According to r²SCAN on r²SCAN+rVV10 geometries, an O atom (in C5H5O3Ru; bonded to O and C; one of 2 alike) of the adsorbed product of the step O-Ru(C5H5)* + O3 → O-Ru(C5H5O3)* (earlier: RuCp2 binds at O-H and loses Cp as CpH) on α-cristobalite SiO$_2$(101) surface with 4.9 single silanol groups per nm² (areal coverage of 0.61 per square nanometer) (remark: the product may have lower forms) has a Bader charge on O in the ground state of -0.53 e, a final-state Bader charge of O, including the core-hole charge of -0.29 e, a core-hole-induced increase in the adsorbate's Bader electron count (overestimates CT) of 0.14 and a difference between the highest and lowest initial-state O 1s shifts of like atoms of 0.17 eV.
According to r²SCAN on r²SCAN+rVV10 geometries, an O atom (in CHO2; bonded to C, and to 2 Hf of the surface) of reacted HCOOH (split into CHO2 (on Hf) and H (on N)) on aminated monoclinic HfO$_2$(001) (bridging NH$_2$: 3.8 nm⁻², bridging OH: 3.8 nm⁻²) (areal coverage of 0.95 per square nanometer) (remark: the surface is metastable, as it has a lower form; other products may be lower) has a Bader charge on O in the ground state of -1.29 e, a final-state Bader charge of O, including the core-hole charge of -0.75 e and a core-hole-induced increase in the adsorbate's Bader electron count (overestimates CT) of 0.23.
At the r²SCAN on r²SCAN+rVV10 geometries level, a surface O atom (bonded to H and Ga, and to Sn of the adsorbate; donating an H bond to O; 0.5 Å below the adsorbate-free surface's top heavy atom) beside the adsorbed product of the step O-Sn(NMe2)3* + H2O → O-Sn(NMe2)2(OH)* + HNMe2 (earlier: Sn(NMe2)4 binds at O-H and loses NMe2 as HNMe2) on hydroxylated β-Ga2O3(010), with 5.8 terminal OH and 5.8 bridging OH per nm² (coverage 0.73 per nm²) (remark: the product may have lower forms) shows a Bader charge on O in the ground state of -1.37 e and a final-state Bader charge of O, including the core-hole charge of -0.86 e.
According to DFT (r2SCAN), F on O's site next to a vacancy of Hf in HfSiO4 in I41/amd (charge -3) has an average Bader charge of 2 O atoms 3.3 Å from the defect center of -1.49 e, a QTAIM charge of a single Si atom 3.4 Å away from the defect centre of 3.19 e, an average Bader charge of 3 O atoms 3.4 Å from the defect center of -1.48 e and a QTAIM charge of a single O atom 3.5 Å away from the defect centre of -1.49 e.
According to r²SCAN on r²SCAN+rVV10 geometries, a surface O atom (bonded to H and 3 In; 0.1 Å above the adsorbate-free surface's top heavy atom) beside reacted HBr (split into Br (on In) and H (on O)) on adsorbate-free In$_2$O$_3$(111) in the bixbyite structure (areal coverage of 0.56 per square nanometer) (remark: other products may be lower) has a Bader charge on O in the ground state of -1.32 e and a final-state Bader charge of O, including the core-hole charge of -0.85 e.
At the DFT (r2SCAN) level, an extra O atom in amorphous Ti38B25N37 (in one cell, at the most stable site, with nearby atoms Ti 1.98, Ti 2.00, Ti 2.04, Ti 2.15 Å away) (remark: a most stable site has a host atom moved to another place, and a lower one may have been missed; a learned potential made the glass) shows a partial charge on oxygen from Bader analysis of -1.32 e, an estimated partial volume per O atom of 4.5 Å3 and a greatest distance moved by a host atom (one of the nitrogen atoms) of 2.73 Å.
At the DFT (r2SCAN) level, the (Al$_\text{La}$ + Si$_\text{La}$) complex in A-La$_2$O$_3$ (charge state -1) shows a QTAIM charge of a single O atom 3.7 Å away from the defect centre of -1.41 e, an average Bader charge of 2 O atoms 4.1 Å from the defect center of -1.55 e, a QTAIM charge of a single O atom 4.2 Å away from the defect centre of -1.40 e, a QTAIM charge of a single La atom 4.3 Å away from the defect centre of 2.09 e, an average Bader charge of 2 La atoms 4.9 Å from the defect center of 2.07 e and a QTAIM charge of a single O atom 5.1 Å away from the defect centre of -1.41 e.
According to DFT (r2SCAN), the (N$_\text{O}$ + Sr$_\text{La}$) complex in rhombohedral AlLaO$_3$ (charge state +2) has a QTAIM charge of a single O atom 2.0 Å away from the defect centre of -1.00 e, a QTAIM charge of a single Al atom 2.3 Å away from the defect centre of 2.47 e, a net Bader charge of one oxygen atom located 2.5 Å from the center of the defect, for the lower-valued of 2 kinds of site there of -1.58 e, a net Bader charge of one oxygen atom located 2.5 Å from the center of the defect, for the higher-valued of 2 kinds of site there of -1.01 e, a QTAIM charge of a single O atom 2.6 Å away from the defect centre of -1.57 e and a QTAIM charge of a single Al atom 2.7 Å away from the defect centre of 2.49 e.
According to r²SCAN on r²SCAN+rVV10 geometries, a surface O atom (bonded to H and Si, and to Ga of the adsorbate; 0.1 Å below the adsorbate-free surface's top heavy atom) beside the adsorbed product of the step O-H* + GaMe3 → O-GaMe2* + CH4 on Si(100)-(2×1), with one OH and one H on each dimer, and every OH on the same side of the row (coverage 0.85 per nm²) (remark: the surface is metastable, as it has a lower form; the product may have lower forms) has a Bader charge on O in the ground state of -1.47 e and a final-state Bader charge of O, including the core-hole charge of -0.90 e.
At the r²SCAN on r²SCAN+rVV10 geometries level, a surface O atom (bonded to Ti, and to Ti of the adsorbate; level with the adsorbate-free surface's top heavy atom; one of 2 alike) beside the adsorbed product of the step (O)2TiCl2* + H2O → (O)2TiCl(OH)* + HCl (earlier: TiCl4 binds at O-H and loses Cl as HCl, then the grafted group loses Cl as HCl to another O-H) on hydroxylated anatase TiO2(001), with 4.7 terminal OH per nm² (coverage 0.78 per nm²) (remark: the real surface's full reconstruction is left out; the product may have lower forms) shows a Bader charge on O in the ground state of -1.09 e, a final-state Bader charge of O, including the core-hole charge of -0.69 e and a difference between the highest and lowest initial-state O 1s shifts of like atoms of 0.05 eV.
According to DFT (r2SCAN), the (Sc$_\text{Hf}$ + Y$_\text{Zr}$) complex in ZrHfO$_4$ in Pc (ferroelectric orthorhombic phase with alternating (001) planes of Hf and Zr, q = 0) has a QTAIM charge of a single O atom 4.5 Å away from the defect centre of -1.34 e and a QTAIM charge of a single O atom 4.9 Å away from the defect centre of -1.34 e.
According to DFT (r2SCAN), a vacancy of O next to a vacancy of O in wurtzite BeO in P63mc (charge -2) (remark: leaves out electrons in basins with no nucleus) has an average Bader charge of 2 O atoms 3.0 Å from the defect center of -1.74 e, a QTAIM charge of a single Be atom 3.3 Å away from the defect centre of 1.67 e, an average Bader charge of 4 O atoms 3.5 Å from the defect center of -1.74 e, a QTAIM charge of a single O atom 3.6 Å away from the defect centre of -1.72 e and a QTAIM charge of a single O atom 5.7 Å away from the defect centre of -1.70 e.
According to r²SCAN on r²SCAN+rVV10 geometries, a surface O atom (bonded to H and 2 Zn; accepting an H bond from O; 0.2 Å above the adsorbate-free surface's top heavy atom) beside reacted ZnEt2 (split into C2H5Zn (on O) and C2H5 (on Zn)) on hydroxylated wurtzite ZnO(0001) (5.6 bridging OH/nm²) (areal coverage of 0.92 per square nanometer) (remark: the slab has an unscreened polarization field; other products may be lower) has a Bader charge on O in the ground state of -1.28 e and a final-state Bader charge of O, including the core-hole charge of -0.80 e.
According to DFT (r2SCAN), an O atom (bonded to 1 Hf at 2.04 Å and 2 Zr at 2.15 to 2.16 Å; 3.3 Å from the defect's centre; 3.6 Å into the orthorhombic Hf0.5Zr0.5O2 from the electrode's outer plane that the polarization points towards) at an O vacancy (2.0 Å into the orthorhombic Hf0.5Zr0.5O2 from the electrode's outer plane that the polarization points towards) in a stack of orthorhombic Hf0.5Zr0.5O2 between W(001) electrodes (remark: one small model of the interface) has a Bader charge on O in the ground state of -1.34 e and a screening charge (electrons gained) on the core-hole atom in bands within roughly 1 eV of E$_F$ of 0.00.
According to DFT (r2SCAN), Cl on O's site next to a vacancy of Zr in monoclinic ZrO2 in P21/c (charge -1, on the O site with 3 Zr at 2.05 to 2.16 Å) has a QTAIM charge of a single O atom 2.0 Å away from the defect centre of -0.92 e, an average Bader charge of 2 O atoms 2.6 Å from the defect center of -1.25 e, a QTAIM charge of a single Zr atom 2.7 Å away from the defect centre of 2.60 e, a QTAIM charge of a single O atom 2.8 Å away from the defect centre of -1.28 e, a QTAIM charge of a single O atom 3.1 Å away from the defect centre of -1.31 e and a QTAIM charge of a single Zr atom 3.2 Å away from the defect centre of 2.61 e.
At the r²SCAN on r²SCAN+rVV10 geometries level, an O atom (bonded to P of the surface) of adsorbed atomic O on bare, unpassivated (110) InP (areal coverage of 0.68 per square nanometer) shows a Bader charge on O in the ground state of -1.40 e, a final-state Bader charge of O, including the core-hole charge of -0.84 e and a core-hole-induced increase in the adsorbate's Bader electron count (overestimates CT) of 0.45.
At the DFT (r2SCAN) level, the (La$_\text{Zr}$ + H$_\text{i}$) complex in ZrSiO$_4$ in I4$_1$/amd (charge 0, atom: O with 1 Si at 1.60 Å, 1 Zr at 2.17 Å and 1 La at 2.30 Å, 2.3 Å from the defect) shows a ground-state Bader charge of O of -1.49 e and a shift in the QTAIM atomic charge of O from its value in the defect-free crystal of -0.01 e.
At the r²SCAN on r²SCAN+rVV10 geometries level, a surface O atom (bonded to H and 2 Al, and to Al of the adsorbate; donating 2 H bonds to O; level with the adsorbate-free surface's top heavy atom) beside the adsorbed product of the step O-AlMe(OiPr)* + H2O2 → O-Al(OMe)(OiPr)* + H2O (earlier: AlMe2(OiPr) monomer binds at O-H and loses Me as CH4) on hydroxylated α-Al2O3(0001), with 15.3 bridging OH per nm² (coverage 0.73 per nm²) (remark: the product may have lower forms) shows a Bader charge on O in the ground state of -1.54 e and a final-state Bader charge of O, including the core-hole charge of -1.10 e.
According to r²SCAN on r²SCAN+rVV10 geometries, an O atom (in a molecule with no bond to the surface; bonded to H and O; donating an H bond to N; one of 2 alike) of intact adsorbed H2O2 on Si$_3$N$_4$(0001) (β phase, NH$_2$: 6.0 nm⁻², NH: 6.0 nm⁻²) (areal coverage of 0.67 per square nanometer) (remark: less sure, as electrons probably drifted into a level that the hole pulls down) has a final-state Bader charge of O, including the core-hole charge of -0.39 e and a core-hole-induced increase in the adsorbate's Bader electron count (overestimates CT) of 0.29.
At the r²SCAN on r²SCAN+rVV10 geometries level, a surface O atom (bonded to Zn and Ga, and to Hf of the adsorbate; 0.5 Å below the adsorbate-free surface's top heavy atom) beside reacted Hf(NEtMe)4 (turned into C12H33HfN4 (with H from the slab, on Ga and O)) on a-InGaZnO$_4$ with OH coverage of 6.9 nm⁻² (areal coverage of 0.43 per square nanometer) (remark: one small patch, and a learned potential made the glass; the surface is metastable, as it has a lower form; other products may be lower) shows a Bader charge on O in the ground state of -1.30 e and a final-state Bader charge of O, including the core-hole charge of -0.80 e.